DFT results

1. ordered Al0.5Ga0.5 [P4/mmm, tetragonal], under 2 GPa pressure: PBE relative volume change -2.859 %
2. hexagonal WO3 [P6/mmm], at 1.5 GPa: PBEsol relative volume change -0.794 %
3. ellisite (Tl3AsS3) [R3m], at 4 GPa: r2SCAN relative volume change -12.00 %
4. In2GaAlS6 [P-6m2], at 0.5 GPa: PBEsol relative volume change -0.593 %
5. wurtzite CdTe, under 1 GPa pressure: PBEsol relative volume change -2.268 %
6. SnSi4CGe4 [R3m, rhombohedral], under 9 GPa pressure: LDA relative volume change -8.729 %
7. TaSn2S3Se3 [P3m1, trigonal], under 0.5 GPa pressure: PBE+D3(BJ) relative volume change -1.428 %
8. SnMgO2 [P4mm, tetragonal], under 8 GPa pressure: r2SCAN+D3(BJ) relative volume change -17.85 %